PBEsol gives tetragonal OSb2Yb4 (space group I4/mmm) (same cell size and shape as Eu4Sb2O) (remark: 4f levels left out) an electronic DOS in a window of about ±0.2 eV centered on the Fermi energy of 2.814 states/eV per atom.

HSE06 gives RbNaTl2Si2 (space group P4mm) (remark: doubtful) an electronic DOS in a window of about ±0.2 eV centered on the Fermi energy of 0.116 states/eV per atom.